Computed values

wurtzite gallium mononitride, Mn_Ga–V_Ga complex, charge 0, spin 5/2, about Cs symmetry, nucleus: Mn with 4 N at 1.72 to 1.98 Å, part of the defect and with the most spin | DD-PBE0 on HSE06 geometries (remark: not checked against measurements; may be spin-contaminated) | nuclear quadrupole coupling constant of ⁵⁵Mn: 71.2 MHz
zinc-blende carborundum, Mn_Si defect, 3C polytype, charge 0, spin 3/2, about Cs symmetry, nucleus: Mn with 4 C at 1.97 to 1.99 Å, part of the defect and with the most spin | DD-PBE0 on HSE06 geometries (remark: not checked against measurements) | nuclear quadrupole coupling constant of ⁵⁵Mn: -87.3 MHz
zinc-blende InP in F-43m, Mn on In's site, charge -1, spin 5/2, about Td symmetry, nucleus: Mn with 4 P at 2.48 Å, part of the defect and with the most spin | HSE06 (remark: not checked against measurements) | nuclear quadrupole coupling constant of ⁵⁵Mn: 0.00 MHz